DFT results

With OFR2, we obtain for a neutral Ru vacancy (next to 6 Ru and 8 Ta) in Ta2Ru3 in I4/mmm (25-atom cell) a N(E) within ~0.4 eV of EF of 0.632 states/eV per atom.
With r2SCAN+SOC, we obtain for a neutral Pt monovacancy (site 1 of 3) in tetragonal GaZn3Pt4Sr2 in P-4m2 (simulation box of 30 atoms) a N(E) within ~0.4 eV of EF of 0.351 states/eV per atom.
With BEEF-vdW, we obtain for a P dopant on a S site (4-fold site) in triclinic Sc3S4 in P-1 (1 in every 16 substituted) a N(E) within ~0.4 eV of EF of 0.293 states/eV per atom.
Calculations on As substituting for Ge (site 1 of 4) in Ge2Si3C2 in R3m (1 in 12) with DFT (r2SCAN) yield a N(E) within ~0.4 eV of EF of 0.141 states/eV per atom.
Calculations on a Co dopant on an Al site in NiAs-type aluminum arsenide (1 in every 18 substituted) with hybrid DFT (HSE06) yield a N(E) within ~0.4 eV of EF of 0.135 states/eV per atom.
Calculations on monoclinic Cu8Au3 in C2/m with vdW-DF2 yield a N(E) within ~0.4 eV of EF of 0.287 states/eV per atom.
Calculations on a neutral B interstitial in tetragonal ZnPt5As in P4/mmm (simulation box of 28 atoms) with vdW-DF-C09 yield a N(E) within ~0.4 eV of EF of 0.280 states/eV per atom.
With DFT (r2SCAN), we obtain for a neutral Ge-on-Cu antisite (12-fold site) in trigonal Cu4Ti3Ge2 in P31m (simulation box of 27 atoms) a N(E) within ~0.4 eV of EF of 0.554 states/eV per atom.
Calculations on a Ga dopant on an Al site (8-fold site) in rhombohedral Al3Ni4Hf in R-3m (1 in every 12 substituted) with DFT-PBEsol yield a N(E) within ~0.4 eV of EF of 0.526 states/eV per atom.
With DFT-PBEsol, we obtain for a neutral Pd-on-Pt antisite in tetragonal PdPtSc2 in P4/mmm (simulation box of 32 atoms) a N(E) within ~0.4 eV of EF of 0.677 states/eV per atom.
With DFT (r2SCAN), we obtain for a neutral Al-on-W antisite in tetragonal Al5CuMoW in P4/mmm (simulation box of 32 atoms) a N(E) within ~0.4 eV of EF of 0.272 states/eV per atom.
Calculations on a neutral Pd monovacancy (site 1 of 3) in tetragonal Pd4Sr2GeAs3 in P-4m2 (simulation box of 30 atoms) with DFT (LDA) yield a N(E) within ~0.4 eV of EF of 0.537 states/eV per atom.
Calculations on a Zn dopant on a Ga site (site 1 of 3) in orthorhombic SnGa4Pd3Ba2 in C222 (1 in every 12 substituted) with r2SCAN+SOC (remark: doubtful: a reported test of magnetic order or of stability may not show what is said of it) yield a N(E) within ~0.4 eV of EF of 0.484 states/eV per atom.
Calculations on Pd substituting for Pt in Zr4PtGa3 in Pmm2 (1 in 4) with hybrid DFT (HSE06) yield a N(E) within ~0.4 eV of EF of 0.508 states/eV per atom.
With DFT-PBEsol, we obtain for a neutral W-on-Sn antisite (next to 5 S and 1 Se) in monoclinic Sn3WS5Se3 in Cm (simulation box of 24 atoms) a N(E) within ~0.4 eV of EF of 0.302 states/eV per atom.
Calculations on a neutral Li interstitial in SnSi5 in Cmc21 (36-atom cell) with DFT-PBEsol yield a N(E) within ~0.4 eV of EF of 0.173 states/eV per atom.
With r2SCAN+D3(BJ), we obtain for trigonal Zn3Ti9CN2 in P-3m1 a N(E) within ~0.4 eV of EF of 0.611 states/eV per atom and a formation energy referenced to the Pm-3m phases of Ti3ZnN and Ti3ZnC of -1.859 meV per atom.
With r2SCAN+SOC, we obtain for a Ge dopant on a Mo site (site 1 of 2) in hexagonal molybdenum mononitride in P63/mmc (1 in every 16 substituted) a N(E) within ~0.4 eV of EF of 0.388 states/eV per atom.
With DFT-PBEsol, we obtain for a neutral B interstitial in cubic ordered Mg0.5Zn0.5Ni2 in F-43m (simulation box of 24 atoms) a N(E) within ~0.4 eV of EF of 0.897 states/eV per atom.
Calculations on SrCa2Ga2 in P4/mbm with r2SCAN+SOC (remark: doubtful) yield a N(E) within ~0.4 eV of EF of 0.692 states/eV per atom.
With rMS-RPBEl, we obtain for a N dopant on a B site in orthorhombic GaTa5B2 in Fmmm (1 in every 8 substituted) a N(E) within ~0.4 eV of EF of 0.419 states/eV per atom.
With HISS, we obtain for a Ga dopant on an In site in A15 InNb3 (1 in every 8 substituted) a N(E) within ~0.4 eV of EF of 0.970 states/eV per atom.
Calculations on tetragonal Pd6PtRh in P4/mmm with hybrid DFT (HSE06) yield a N(E) within ~0.4 eV of EF of 1.137 states/eV per atom.
With OFR2, we obtain for a Sb dopant on a Fe site in tetragonal iron disilicide in P4/mmm (1 in every 8 substituted) a N(E) within ~0.4 eV of EF of 0.289 states/eV per atom, a spin polarization around the Fermi energy of 18.58 %, a net μ_spin per cell of 5.663 μB and a largest on-site spin moment of 0.861 μB.
With DFT (r2SCAN), we obtain for cubic copper selenophosphate in P-43m a N(E) within ~0.4 eV of EF of 0.346 states/eV per atom.
Calculations on a neutral Pd monovacancy (site 1 of 4) in tetragonal ZnCu2Pd9 in P4/mmm (simulation box of 48 atoms) with DFT-PBEsol yield a N(E) within ~0.4 eV of EF of 0.909 states/eV per atom.
With DFT-PBEsol, we obtain for Br substituting for O in Ti3SiO in Cmcm (1 in 6) a N(E) within ~0.4 eV of EF of 0.577 states/eV per atom.
Calculations on a neutral Ta monovacancy (site 3 of 3) in trigonal Al2WTa5C4 in P-3m1 (simulation box of 48 atoms) with DFT-PBEsol yield a N(E) within ~0.4 eV of EF of 0.362 states/eV per atom.
With optB86b-vdW, we obtain for Cu substituting for Pd in MgHfPd2 in P63/mmc (1 in 16) a N(E) within ~0.4 eV of EF of 0.597 states/eV per atom.
Calculations on monoclinic In3Pd6Ag3Au2Ni in Cm with MS1 (remark: doubtful) yield a N(E) within ~0.4 eV of EF of 0.763 states/eV per atom, a spin polarization around the Fermi energy of -30.63 % and a largest on-site spin moment of 0.736 μB.
Calculations on a neutral Au monovacancy (site 2 of 4) in tetragonal Au5Ba2Ge3 in P-4m2 (simulation box of 30 atoms) with DFT (r2SCAN) yield a N(E) within ~0.4 eV of EF of 0.325 states/eV per atom.
Calculations on trigonal Al2MoZr3N2 in P3m1 with optB88-vdW yield a N(E) within ~0.4 eV of EF of 0.444 states/eV per atom.